crystal & symmetry & experiment & method & bulk modulus [GPa] \\
\hline
calcium metagermanate garnet & - & bulk modulus = 124 GPa (garnet) & r2SCAN & 129 \\
Sr2ScSbO6 & P21/c & - & r²SCAN+rVV10 & 163 \\
Zr3CoSi3 & C2/m & - & r2SCAN & 156 \\
LiGeTe$_2$ & #2 & - & r2SCAN & 19 \\